DFT results

## interstitial H near the monoclinic HfO2(001)/amorphous SiO2 interface, host a-SiO2, depth from interface 1: 0.9 Å, bonded neighbors: 1 O at q = +1, 1 Si at q = -1
TASK results
remark: one site in one model; a metastable level in HSE06; the H stays a proton, with its electrons on the stack's own atoms; the same calculation in HSE06 missed its lab check
E(0/-1) − Ev, m-HfO2: 2.17 eV